First-principles data

Task: estimate the HSE06@PBE result for CsCNS(100) surface (Pnma) (slab thickness = 11.9 Å).
Answer: conduction band minimum below the vacuum level 1.1 eV

Task: estimate the HSE06@PBE result for a sheet of MoSSe (P63mc) (3 layers) (remark: doubtful).
Answer: conduction band minimum below the vacuum level 3.2 eV

Experimentally, SiO2 (amorphous) has an electron affinity of 0.9 eV (300 K, approximate).
Task: estimate the r2SCAN+D4 result for the (001) surface of α-cristobalite SiO2 (P41212) (7.1 Å film).
Answer: conduction band minimum below the vacuum level 4.3 eV

Task: estimate the PW91 result for CdHgTe2(11-20) surface (P3m1) (slab thickness = 7.0 Å).
Answer: conduction band minimum below the vacuum level 3.8 eV

Task: estimate the HSE06@PBE result for a 2D slab of BiSb3Te6.
Answer: conduction band minimum below the vacuum level 4.2 eV

Task: estimate the PBEsol result for the (100) surface of BiCuSeO (P4/nmm) (3.9 Å film).
Answer: conduction band minimum below the vacuum level 3.4 eV

Q: What does PBEsol give for a 2D slab of Sn3H?
A: The conduction band minimum below the vacuum level is 4.5 eV.

Task: estimate the LAK result for cubic scandium nitride(001) surface (slab thickness = 20.3 Å).
Answer: conduction band minimum below the vacuum level 3.4 eV